1. the reaction W(CH3)6* → W(CH2)(CH3)5* + H* on Si-terminated tetragonal WSi2(112) precovered with 7.2 H per nm², 1.24 nm² cell: rev-vdW-DF2 (remark: this method missed its lab check on clean surfaces' barriers; any barrier to entering the layer is left out; only an estimate, as no saddle converged) energy of the transition state relative to the gas-phase reactant 0.06 eV
2. gas-phase conversion of SiCl₂(NH₂)₂ to SiCl(NH₂)₃ via protonolysis by NH₃ with release of HCl: transition-state theory with Eckart tunneling on PW6B95-D3(BJ)//ωB97X-D3(BJ) (remark: the same calculation in ωB97M-V missed its lab check on rates) log10 of the rate constant in cm³ molecule⁻¹ s⁻¹ (100 °C, high-pressure limit) -15.8, log10 of the rate constant in cm³ molecule⁻¹ s⁻¹ (200 °C, high-pressure limit) -15.4, log10 of the rate constant in cm³ molecule⁻¹ s⁻¹ (300 °C, high-pressure limit) -15.1, log10 of the rate constant in cm³ molecule⁻¹ s⁻¹ (400 °C, high-pressure limit) -14.9